formula & symmetry & system & functional & remark & calculated band gap [eV] \\
\hline
Fe2O7P2 & C2/m & - & hybrid DFT (HSE06) & doubtful: the run may have ended in a false, metastable or unconverged electronic or spin state & 0.89 \\
Ni4Al & - & (001) film, about 7 Å thick, with Ga for the outermost Al & DFT-PBEsol & - & 0.00 \\
CdZn2Se2Te & P3m1 & (11-20) surface, 6.3 Å film & hybrid DFT (HSE06) & - & 2.56 \\
AlBa2In5Mn2 & I4/mmm & - & hybrid DFT (HSE06) & not the ground state & 0.00 \\
HfPt2S2Se4 & C2/m & atomically thin sheet, 2 ML & HISS+SOC & doubtful: the cells may differ in a second way, such as a distortion that only some of them made, so their differences needn't come from the stated change & 1.81 \\
Al2CoNi2Ti & - & thin (010)-oriented layer, film thickness ~12 Å, plane indexed on the ordered lattice, Si replacing the outermost Al atoms & hybrid DFT (HSE06) & - & 0.00 \\
Al8HfNb4Zr & P4/mmm & - & DFT-PBEsol & - & 0.00 \\
AuAg4 & I4/mmm & (101) surface, 8.5 Å film & r2SCAN+SOC & - & 0.00 \\
BiS2Sb3Se2Te2 & Cm & - & HSE06+D3(BJ) & - & 0.16 \\
IrNi4 & - & thin (100)-oriented layer, slab thickness ca. 8 Å, Miller indices {310} in the underlying cubic lattice, Cu substitution at the outermost Ni positions & HISS & - & 0.00 \\
BaFeP(100) surface & P4/nmm & t_film = 13.3 Å & DFT (r2SCAN) & - & 0.00 \\
Ag2As2CaLi2 & R-3m & - & r2SCAN-L & - & 0.00 \\